Computed values

In experiments on Si0.5Ge0.5 (alloy, amorphous), the optical gap is 1.45 eV (film, hydrogenated a-Si,Ge:H, about 50 at.% Ge, glow discharge, Tauc plot).
Task: estimate the GFN1-xTB (tight binding) result for an aluminum dopant on a silicon site (site 6 of 6) in ordered Si0.5Ge0.5 (P1) (1 out of 24).
Answer: calculated maximum gap around the Fermi energy 0.225 eV and calculated energy separation between the highest filled and lowest empty states 0.000 eV

Q: What does PBE give for Sc substituting for Ti in FeB-type TiSi (Pnma) (6.25% Sc)?
A: The near-Fermi-level density of states (DOS, window half-width ≈ 0.4 eV) is 0.437 states/eV per atom.

Q: What does PBEsol give for Ga substituting for Si in HfSiC2 (P63mc) (under +0.8% of biaxial strain in the (0001) plane (on the ordered crystal's own axes), 1 in 8)?
A: The energy of substitution is 1.69 eV.

Q: What does LDA give for an oxygen dopant on a nitrogen site in rock-salt ZrN (1 out of 27)?
A: The near-Fermi-level density of states (DOS, window half-width ≈ 0.4 eV) is 0.316 states/eV per atom.

Q: What does PBEsol give for GePbCSn (R3m)?
A: The near-Fermi-level density of states (DOS, window half-width ≈ 0.2 eV) is 0.199 states/eV per atom.

Task: estimate the PBEsol result for a (001) slab of LuTaO4 (lutetium tantalum oxide) (P2/c) (d_slab = 10.5 Å).
Answer: IP 6.61 eV

Q: What does PBE give for a (101) slab of L10 MnGa (P4/mmm) (d_slab = 8.7 Å)?
A: The work function Φ is 4.52 eV.

Task: estimate the revPBE result for a (010) slab of monoclinic HfO2 (P2_1/c) (d_slab = 10.4 Å).
Answer: IP 3.33 eV

Task: estimate the LAK result for a vanadium dopant on a tungsten site in K2WO4 (potassium tungsten oxide) (P-1) (1 out of 4).
Answer: net spin magnetic moment per cell 1 μ_B and largest local spin magnetic moment μ_spin 0.359 μ_B

Task: estimate the PBE result for a neutral hafnium vacancy defect in ordered Hf0.5Zr0.5 (P-6m2) (36-atom simulation cell, Hf-rich chemical potentials).
Answer: E_f 2.20 eV

Task: estimate the SevenNet-0+D3(BJ) (machine-learned potential) result for a 2D form of WSSe (Cm) (N = 2 layers).
Answer: cleavage energy Ecl 0.53 J/m2

Task: estimate the PET-OMat-S (machine-learned potential) result for ordered PbS0.5Te0.5 (R-3m).
Answer: enthalpy of formation -0.46 eV atom⁻¹

Task: estimate the MACE-MPA-0 (machine-learned potential) result for ZrSnGeSi3N8 (Pm).
Answer: S-wave velocity of the polycrystalline material 3.085 km/s and Debye characteristic temperature from elastic data 440.4 K

Experimentally, Cu (Fm-3m) has a mean surface energy of 1.67 J/m².
Q: What does LDA give for a (111) slab of Cu (d_slab = 10.5 Å)?
A: The surface energy σ is 1.79 J/m2.

Q: What does PBEsol give for a (0001) slab of C40 TaSi2 (P6_422) (d_slab = 8.7 Å)?
A: The mean distance to the closest neighbouring atom is 2.574 Å, the distance between the top and bottom atomic planes of the slab is 6.708 Å and the shortest interatomic distance is 2.526 Å.

Task: estimate the rev-vdW-DF2 result for a (110) slab of IrCuAl2 intermetallic (Cmme) (d_slab = 6.5 Å) (remark: doubtful: it includes the strain energy of another functional's geometry).
Answer: surface energy σ 1.83 J/m2

Q: What does PBEsol give for ordered In0.6Ga0.4Sb (R3m) (remark: doubtful)?
A: The near-Fermi-level density of states (DOS, window half-width ≈ 0.4 eV) is 0.062 states/eV per atom.

Q: What does MACE-MPA-0 (machine-learned potential) give for a (110) slab of L10 PdNi (P4/mmm) (d_slab = 3.8 Å)?
A: The surface energy σ is 1.65 J/m2.

Task: estimate the vdW-DF-C09 result for Sn substituting for Ta in Li2TaNbO6 (R-3) (1 in 4) (remark: doubtful: it includes the strain energy of another functional's geometry).
Answer: energy of substitution 7.31 eV

Q: What does PBEsol give for a nickel dopant on an arsenic site in Ca4BiAs (calcium bismuth arsenide) (I4mm) (1 out of 5) (remark: doubtful)?
A: The net spin magnetic moment per cell is 0.107 μ_B and the largest local spin magnetic moment μ_spin is 0.010 μ_B.

Q: What does PBEsol give for a neutral hafnium vacancy defect in rock-salt HfN (Fm-3m) (32-atom host supercell)?
A: The near-Fermi-level density of states (DOS, window half-width ≈ 0.4 eV) is 0.282 states/eV per atom.

Task: estimate the PW91 result for a film, in (11-20) orientation, of CoPdNi intermetallic (thickness ≈ 8 Å, In substituted for the outermost Pd).
Answer: net spin moment 0.85 μ_B/atom

Q: What does GFN1-xTB (tight binding) give for a substitutional tin atom in simple cubic Ge (Pm-3m) (1 out of 32)?
A: The near-Fermi-level density of states (DOS, window half-width ≈ 0.4 eV) is 0.488 states/eV per atom.

Q: What does PBE give for Cs2SnBr2I4 (I4/mmm) (remark: without LO-TO splitting)?
A: The highest optical phonon frequency at Γ is 184 cm^-1.